Simulation summary

- reaction Zr(CH3O)(MeCp)2(CH2)* → Zr(CH3O)(MeCp)2* + CH2* on Si-terminated ZrSi2(021) (axes c < a < b): harmonic transition-state theory on rev-vdW-DF2 (remark: this method missed its lab check on barriers) log10 kf(200 °C) in s⁻¹ 5.4, log10 kf(300 °C) in s⁻¹ 6.6, log10 kf(400 °C) in s⁻¹ 7.5, log10 kb (s⁻¹ per site, unit coverages) at 300 °C 7.3
- Mo (space group Im-3m), ordered alloy with Mn on 1 of 16 Mo sites, neutral Mo15Mn cell of symmetry Pm-3m, in tension along [100], other stresses relaxed: PBEsol (remark: may be of another magnetic state) tensile Cauchy stress σ at a strain of 12.5% 26.8 GPa, tensile Cauchy stress σ at a strain of 13.8% 26.1 GPa, tensile Cauchy stress σ at a strain of 15% 24.6 GPa
- AlH2Cp adsorbed on Al-terminated NiAl(100): rev-vdW-DF2 (remark: this method missed its lab check on binding energies; an adsorbate's ring lies on the surface, and has nearly left its metal) adsorption free energy in the harmonic approximation at 200 °C and 10 Pa -1.92 eV, adsorption free energy in the harmonic approximation at 300 °C and 10 Pa -1.60 eV, adsorption free energy in the harmonic approximation at 400 °C and 10 Pa -1.27 eV
- hydroxylated wurtzite ZnO(0001) (5.6 bridging OH/nm²), surface Zn atom (bonded to 3 O, and to I of the adsorbate; 1.2 Å below the adsorbate-free surface's top heavy atom; one of 2 alike) beside reacted SiH2I2 (split into SiH2 (on O) and 2 × I (on Zn)), at a coverage of 0.92/nm²: HSE06 ΔSCF on r2SCAN+rVV10 geometries (remark: its lab check passed, but had no case like this; the slab has an unscreened polarization field; the slab's own field lowers the top's lines by roughly 0.2 eV against the substrate's; its calibration, in a metal, may not carry over; other products may be lower) Zn 2p3/2 binding energy (referenced to the vacuum level of the adsorbate-free surface, calibrated to one measured line) 1024.41 eV
- gas-phase reaction AlH2(Me-amd) → AlH2(CH3NC(CH3)NCH2) + H, Me-amd: N,N'-dimethylacetamidinate: a collision-limit estimate on ωB97M-V//PBE0-D3(BJ) with Lindemann falloff (remark: not checked against measurements) log10 of the upper limit to the rate constant in s⁻¹ at 300 °C in 100 Pa of N2 -16.6
- gas-phase formation of TaF3I2 and HF from TaF4I and HI by protonolysis: PBE0-D3(BJ)//ωB97X-D3(BJ) (remark: the same calculation in ωB97M-V missed its lab check on activation energies; the saddle lies below the separated products) activation enthalpy at 298 K relative to the separated reactants on the singlet surface 27.0 kJ mol⁻¹
- amorphous In-Ga-Zn oxide (In:Ga:Zn = 4:1:1), In atom (bonded to 5 O at 2.08 to 2.27 Å), defect-free, quenched sample 5: r2SCAN with semicore states (remark: such values missed their lab check, which had only other elements; a learned potential made the glass) ¹¹⁵In NMR quadrupolar coupling parameter C_Q -272 MHz
- ZnEt2 adsorbed on Pt(111), with a quarter layer of O in fcc hollows (2×2), adsorbed as the whole molecule, 0.94 per square nanometre: r2SCAN+rVV10 (remark: at best metastable, as a reacted form is lower in r2SCAN+rVV10) net atoms-in-molecules (Bader) charge on the adsorbate 0.34 e, work function shift upon adsorption -0.79 eV
- hafnon (HfSiO4), defect pair of lanthanum incorporated on the hafnium sublattice and lanthanum incorporated on the hafnium sublattice, charge -1, spin 1/2, about C2h symmetry, nucleus: O with 1 Si at 1.60 Å, 1 Hf at 2.09 Å and 1 La at 2.50 Å, 2.47 Å from the atom with the most spin, mean of 2 alike: HSE06 oxygen-17 hyperfine interaction tensor eigenvalue closest to zero 10.1 MHz, ¹⁷O HFC principal value Aii (second largest in magnitude) 10.7 MHz, ¹⁷O HFC principal value Aii (greatest in magnitude) -47.3 MHz, A_iso^core(¹⁷O) 16.3 MHz
- TaN (space group P-6m2), interstitial Br, most stable site, Br takes a site of N and pushes that atom out, Br next to 6 N and 6 Ta, host N displaced off the lattice sites, Br taken from Br2 gas: PBEsol on rescaled r2SCAN geometries (remark: not checked against measurements; the small cell strains the interstitial, raising its energy) E_sol (no ZPE) 11.36 eV, energy of solution corrected for zero-point vibrations using r2SCAN frequencies 11.41 eV
- cubic CoSi2 (space group Fm-3m, no. 225), brittle cleavage on a (111) plane containing an interstitial hydrogen layer, fluorite lattice, H sheet at 2.05 per nm² = 1 per 4 2D primitive cells, neutral cell, interplanar spacing at the cut 1.53 Å, Si termination on both cleaved faces: r2SCAN (remark: the guest affects this cut only indirectly) decohesion energy without relaxation at a separation of 0.25 Å beyond the equilibrium interplanar spacing 0.413 J/m², decohesion energy without relaxation at a separation of 0.45 Å beyond the equilibrium interplanar spacing 1.005 J/m², decohesion energy without relaxation at a separation of 0.65 Å beyond the equilibrium interplanar spacing 1.590 J/m², decohesion energy without relaxation at a separation of 0.9 Å beyond the equilibrium interplanar spacing 2.207 J/m², decohesion energy without relaxation at a separation of 1.4 Å beyond the equilibrium interplanar spacing 2.956 J/m², decohesion energy without relaxation at a separation of 2.2 Å beyond the equilibrium interplanar spacing 3.273 J/m²
- OH⁻-induced Si–H bond rupture in SiH(SiH3)(OH)-H (a molecular model of silicon) in aqueous media, 3 added explicit waters, c(etchant) = 1 mol/L, along the associative path: ωB97M-V/SMD//B3LYP-D4 (remark: this method missed its lab check) largest free energy barrier at 25 °C measured from the reactants or any preceding minimum 51.5 kJ mol⁻¹, log10 of the Eyring rate constant per bond (s⁻¹) at 25 °C and 1 M etchant 3.8, log10 of the bimolecular Eyring rate constant per bond (L mol⁻¹ s⁻¹, 25 °C, dilute limit) 6.0